| Formula | Case | Method | Remark | Change in formation energy at a hydrostatic volume change of -1.5% (charge 0) [meV] | Change in formation energy at a hydrostatic volume change of +1.5% (charge 0) [meV] | Change in formation energy at +2% biaxial strain in the (001) plane (charge 0) [meV] | Change in formation energy at -1% strain under uniaxial stress along [100] in the most favourable orientation (charge 0) [meV] | Change in formation energy at +1% strain under uniaxial stress along [100] in the most favourable orientation (charge 0) [meV] |
|---|---|---|---|---|---|---|---|---|
| 4H-carborundum | beryllium-on-silicon substitution paired with a magnesium-on-silicon substitution, in its lowest form at each charge | hybrid DFT (HSE06) | not checked against measurements | 120 | -132 | -313 | -62 | -115 |